DFT results

According to RPBE, a single Cu adatom at a B-type step on Cu(111) with Mn in every other edge site (remark: the added element's arrangement is assumed) has an adatom energy at the step bottom relative to the terrace of -0.488 eV.